Crystal, Space group, Theory, Remark, Energy of mixing from RbInSe and TlInSe in the Cmcm structure [meV/atom]
Rb3TlIn4Se4, "Cm, No. 8", AM05, doubtful: it includes the strain energy of another functional's geometry, -8.314